r2SCAN meta-GGA predicts that orthorhombic InAu4Ca in Cmcm has a N(EF) of 0.31 per eV per atom.
r2SCAN meta-GGA predicts that rhombohedral GaZnPtBa in R3m has a DOS at EF with SOC of 0.42 per eV per atom.
r2SCAN meta-GGA gives CaMgCu in P-62m a Ca-3d N(EF) per eV per Ca atom of 0.56 and a Cu-3d N(EF) per eV per Cu atom of 0.052.
r2SCAN meta-GGA gives orthorhombic RhLa2Si in Amm2 a minimum rhodium–silicon bond distance d_min of 2.51 angstrom, a minimum lanthanum–rhodium bond distance d_min of 2.97 angstrom and a minimum lanthanum–silicon bond distance d_min of 3.06 angstrom.
r2SCAN meta-GGA gives tetragonal BiPbS2F in P4/nmm a r2SCAN Eg w/o SOC of 1.25 eV.
r2SCAN+rVV10 gives orthorhombic C5H9EuN2O8 in C2221 a distance to the convex hull of 131 meV per atom, an atomization energy per atom of 4.79 eV atom⁻¹ and a calculated density of 2.36 g/cm3.
r2SCAN meta-GGA gives Sb-121 Mossbauer data on hexagonal Cu3V2Sb4 in P63/mmc a mean IS (vs. InSb) of 0.21 mm/s.
r2SCAN meta-GGA gives CaAl4S7 in Pmn21 a heat of formation of -1.4 eV atom⁻¹.
r2SCAN meta-GGA gives orthorhombic AlZn2ZrHf in Amm2 a Hf 5d orbital occupancy per atom of 3.5, a Hf 5d-band center vs. EF (occupied states) of -1.91 eV, a Zr 4d orbital occupancy per atom of 3.4, a Zr 4d-band center vs. EF (occupied states) of -1.71 eV, a Zn 3d orbital occupancy per atom of 9.9 and a Zn 3d-band center vs. EF (occupied states) of -7.35 eV.
r2SCAN meta-GGA gives monoclinic PuScO5 in C2/c a V/N of 14 Å³ per atom.
r2SCAN meta-GGA gives orthorhombic GaCu3Zr2 in Fmmm an imaginary part of the interband dielectric function at 3 eV of 12 and an imaginary part of the interband dielectric function at 5 eV of 9.3.
HSE06 hybrid DFT gives SrYAgS3 in Pnma a calculated minimum direct energy gap of 2.67 eV and a calculated electronic band gap Eg with SOC included of 2.67 eV.